Calculated properties

| Formula | Space group | System | Functional | Remark | Result |
|---|---|---|---|---|---|
| alpha-quartz SiO2 | - | P on the Si site next to an O vacancy (P_Si–V_O), charge -1, atom: O with 1 Si at 1.63 Å and 1 P at 1.67 Å, 1.5 Å from the defect | DFT-r2SCAN | - | ground-state Bader charge of O -1.55 e; Bader charge difference Δq of O (defective minus pristine crystal) 0.07 e |
| a-Si3N4 with 4.3 NH2/nm² and 4.3 NH/nm² | - | reaction N-H* + Mo(NtBu)2(NMe2)2 → N-Mo(NtBu)(NHtBu)(NMe2)2* (Mo(NtBu)2(NMe2)2 = bis(tert-butylimido)bis(dimethylamido)molybdenum), 2.33 nm² cell | optB88-vdW//r2SCAN+rVV10 | not checked against measurements; its edge-sharing tetrahedra may be unusually reactive; one patch of a glass that a learned potential made; the slab has a lower form | E(adsorbed products) − E(separated reactants) -0.91 eV |
| pristine Mo(110) | - | C atom (bonded to O and Ru, and to 2 Mo of the surface) of intact adsorbed RuCpEt(CO)2, coverage 0.89 per nm² | r2SCAN on r2SCAN+rVV10 geometries | - | ground-state Bader charge of C 0.17 e; C Bader charge (core-hole state, incl. hole charge) -0.47 e; Bader electron gain ΔN of the adsorbate in response to core ionization (overestimates the transferred charge) 1.05 |
| oxygen vacancy defect in an amorphous Al2O3 capacitor with top and bottom Mo(110) electrodes | - | 1.1 Å from the electrode's outer plane at interface 1, at a site bonded to 1 Al + 3 Mo, 8.9×10¹³ per cm² | DFT-HSE06 | one site in one model | Bader electron transfer from the defect to the electrode 1.14 |
| InP | F-43m, cubic | substitutional Sc solute on the In site at a coherent (111) twin boundary, a rotation twin, charge 0 | HSE06 on r2SCAN geometries (VASP) | not checked against measurements | E_seg at the site nearest the fault plane, negative for binding -0.029 eV |
| gas-phase dissociation CuH(dmap) → CuH + dmap | - | dmap: 1-dimethylamino-2-propoxo | ωB97M-V//ωB97X-D3(BJ) | not checked against measurements | 0 K bond dissociation energy 2.66 eV |
| the reaction CH3C(CH)NH2* → CH3C(CH)NH* + H* on Al/Ni-terminated NiAl(110) | - | - | harmonic transition-state theory on rev-vdW-DF2 | this method missed its lab check on barriers | log₁₀ of the forward rate constant k_f (s⁻¹) at 200 °C 9.3; log₁₀ of the forward rate constant k_f (s⁻¹) at 300 °C 10.1; log₁₀ of the forward rate constant k_f (s⁻¹) at 400 °C 10.6; log10 of the backward rate constant in site⁻¹ s⁻¹ at 300 °C and unit coverages 5.0 |
| bare a-Al2O3 | - | reaction Al* + 3 CH3COOH(g) → Al vacancy holding 3 H + Al(CH3COO)3(g) at a top Al atom (originally bonded to 3 O), 1.11 nm² cell | ωB97M-V//r2SCAN+rVV10 | r2SCAN+rVV10 missed its lab check on which materials etch; one patch of a glass that a learned potential made | ΔE_rxn per atom removed (overall reaction) -3.01 eV |
| gaseous MoCl5(SMe2)⁻ | - | triplet, anion of: pentachloro(dimethyl sulfide)molybdenum | ωB97X-D3(BJ) | - | most positive spin population of an individual chlorine atom from Hirshfeld analysis 0.10; Hirshfeld spin population on the dimethyl sulfide ligand 0.02 |
| gaseous ScCl3⁻ | - | doublet, anion of: scandium trichloride | ωB97X-D3(BJ) | - | Hirshfeld charge on Sc 0.19 e; Hirshfeld atomic charge of each Cl -0.40 e; integrated spin density on the Sc atom (Hirshfeld partitioning) 0.95; Hirshfeld spin on each Cl 0.02 |
| a-InGaZnO4 | - | O atom (bonded to 2 In, 1 Ga and 1 Zn; to 1 In, 1 Ga and 1 Zn without the defect; 3.55 Å from the defect) at an O vacancy (charge +2; the missing O was bonded to 1 Ga and 2 Zn; nearest metals Zn at 2.0 Å, Zn at 2.0 Å, Ga at 2.6 Å, Ga at 2.9 Å and In at 3.7 Å) | DFT-r2SCAN | such values missed their lab check; a learned potential made the glass; includes a lasting rearrangement of the glass | ¹⁷O quadrupolar coupling constant C_Q -2.00 MHz; η (EFG) 0.67 |
| ZrO2 in the tetragonal P42/nmc structure with Mg replacing 3.12% of the cations, charge-balanced by vacancies on 1.56% of the O sites | - | clamped to the polar phase's (111) plane at +2% biaxial strain, in its own lowest orientation, one quasi-random Zr31MgO63 cell | DFT (LDA) | not checked against measurements; the tetragonal cell is distorted, and is tetragonal only on average | mean electronic dielectric constant 5.43 |
| gas-phase reaction Al(CH3)Br2 → AlBr + CH3Br | - | - | transition-state theory on r2SCAN-D4//PBE0-D3(BJ) with Lindemann falloff | the same calculation in ωB97M-V missed its lab check on main-group rates; the program warned about an electronic state | log10 k (s⁻¹) at 300 °C in 100 Pa N2 -22.4 |
| amorphous HfO2 with 6.7 OH/nm² | - | reaction Hhfac → hfac* + H* (by O-H scission; Hhfac = hexafluoroacetylacetone (enol)), 1.19 nm² cell, gas at 10 Pa | transition-state theory on rev-vdW-DF2//r2SCAN+rVV10 | this method missed its lab check on sticking probabilities; no saddle was found; one patch of a glass that a learned potential made; the product can fall back, so it assumes a further step that takes 1 s | log10(r_net / s⁻¹) per site at 150 °C, competing reactions neglected 1.6; log10(r_net / s⁻¹) per site at 250 °C, competing reactions neglected -1.5; log10(r_net / s⁻¹) per site at 350 °C, competing reactions neglected -3.6; log10(r_net / s⁻¹) per site at 450 °C, competing reactions neglected -5.1 |
| a single Ru adatom on Cu(100) under 3% of biaxial tension | - | - | RPBE | not checked against measurements; the adatom is metastable, as it's lower once it enters or rearranges the surface | E_d (hopping, easiest direction) 0.837 eV; surface exchange barrier 0.364 eV |
| gaseous SF⁺ | - | triplet, cation of: sulfur monofluoride | ωB97X-D3(BJ) | - | S–F separation 1.506 Å |
| Al5Mo | R-3c, rhombohedral | vacancy-mediated Al self-diffusion jump, 2.79 Å jump with fractional vector -0.66, -0.34, 0, from the 18e Al site to an equivalent one | RPBE + a wind-force scattering model | the same calculation in r2SCAN missed its lab check; its sign is often wrong in transition metals | K (= Z*_w·ρ, j ∥ jump direction, negative along the electron flow) -30 μΩ-cm |
| gas-phase dissociative ionization e⁻ + SnHMe3 → SnMe3⁺ + H + 2 e⁻ | - | - | ωB97M-V//ωB97X-D3(BJ) | not checked against measurements | reaction threshold energy from thermochemistry at 0 K 9.55 eV |
| free-standing (101) slab of polar orthorhombic (Pca21) Hf0.5Zr0.5O2 with 4 cation layers | - | polar axis c, Hf and Zr in alternate planes, with 1 × (F⁻ added on the positive face and O replaced by F on the negative face) per 37 Å² cell | r2SCAN+rVV10 | not checked against measurements | tensile surface stress along the 5.04 Å in-plane lattice vector (compression negative) -0.09 N/m; surface stress perpendicular to the 5.04 Å cell edge (tensile positive) 2.07 N/m; magnitude of the surface stress f_xy (x along the 5.04 Å cell edge) 1.09 N/m |
| pristine Ru(0001) | - | surface Ru atom (bonded to 9 Ru, and to S of the adsorbate; level with the adsorbate-free surface's top heavy atom; one of 2 alike) beside intact adsorbed BuSH, coverage 0.99 per nm² | r2SCAN on r2SCAN+rVV10 geometries | at best metastable, as a reacted form is lower | ground-state Bader charge of Ru 0.01 e; Ru Bader charge (core-hole state, incl. hole charge) -0.27 e |
| Al | Fm-3m, cubic | N-S pair, with N interstitial and S substituting off-center for Al,, 108-site supercell | DFT-r2SCAN | not checked against measurements; may include binding to the vacancy beside S; only an order of magnitude, with no vibrational entropy | common logarithm of the equilibrium pair formation constant at 100 °C (pairs over the product of unbound solutes, each normalised per host atom, at infinite dilution) 6.6; common logarithm of the equilibrium pair formation constant at 400 °C (pairs over the product of unbound solutes, each normalised per host atom, at infinite dilution) 3.7 |
| nitrogen incorporated in place of oxygen in an amorphous In-Zn-O network (In-to-Zn ratio of 1 to 1) | - | at an O site originally bonded to Zn at 1.92 Å, Zn at 1.96 Å, Zn at 2.04 Å, In at 2.21 Å | HSE06 (relaxed in HSE06) | a learned potential made the glass; not checked against measurements, and a related check on crystals missed; one site in one model | energy of the oxygen vacancy filling reaction with half a molecule of N2 (defect charge 0 unfilled and -1 filled, Fermi level at the conduction band minimum, negative if favoured) 1.16 eV; energy of the oxygen vacancy filling reaction with half a molecule of N2 (defect charge +2 unfilled and -1 filled, Fermi level at the conduction band minimum, negative if favoured) 1.94 eV |
| bare Pt(111) surface | - | one impact of a neutral 6.8 eV Xe atom, incident at 30° from the normal, on a line that passes 0.85 Å from Pt at the top and 1.93 Å from Pt at the top, slab at 0 K, depths below the host's highest atom, negative above it | r2SCAN molecular dynamics | one trajectory, not a mean | projectile depth in the 1.3 fs snapshot -4.41 Å; projectile depth in the 24 fs snapshot -3.78 Å; projectile depth in the 44.4 fs snapshot -3.21 Å; projectile depth in the 64.9 fs snapshot -2.65 Å; projectile depth in the 86.4 fs snapshot -2.10 Å; projectile depth in the 118.6 fs snapshot -1.64 Å |
| AlN | - | Re on the Al site (Re_Al) | DFT-HSE06 | - | nearest-neighbour Re–N distance, charge state +1 1.91 Å; off-centre displacement of the Re atom at charge +1 0.28 Å; nearest-neighbour Re–N distance, charge state 0 1.99 Å; off-centre displacement of the Re atom at charge 0 0.40 Å; nearest-neighbour Re–N distance, charge state -1 2.09 Å; off-centre displacement of the Re atom at charge -1 0.14 Å |